Calculated properties

When a Zn atom (neighbours O at 1.86, 2.06 and 2.08 Å; H at 1.59 Å; nearest metal In at 2.96 Å; 1.59 Å from the defect) at interstitial H (charge -1; as H on metal; nearest metals Zn at 1.6 Å, Zn at 1.7 Å, In at 3.3 Å, Zn at 3.4 Å and Zn at 3.4 Å) in low-density amorphous InGaZnO4 (5.24 g/cm³) is calculated with r2SCAN (remark: such values missed their lab check; a learned potential made the glass; usually not the lowest form at this charge; the sign means little, as η is near 1), the nuclear quadrupole coupling constant C_Q of ⁶⁷Zn is 25.4 MHz and the quadrupolar asymmetry is 0.96.